Computed values

PBEsol run on Cs2PuCl6 [P-3m1], +2.4% biaxial strain in the (11-20) plane finished: calculated band gap = 0.35 eV
HSE06 run on LiCd2GaTe4 [I-42m], at 3 GPa finished: calculated band gap = 2.34 eV
HISS run on AlW3 [P4/mmm] finished: calculated band gap = 0.00 eV
HISS run on β-HfMo2O8 [C2/c], +3% uniaxial strain along [100] finished: calculated band gap = 5.25 eV
r2SCAN0 run on As2Te5 [Fdd2] finished: calculated band gap = 1.61 eV
LDA run on BaCaPt2O6 [Amm2] finished: calculated band gap = 0.82 eV
HSE06 run on LaYTl2S4 [P2/m], +2.4% biaxial strain in the (001) plane, other dimensions held finished: calculated band gap = 2.32 eV
HSE06 run on ZrTiPd [P4/nmm] finished: calculated band gap = 0.00 eV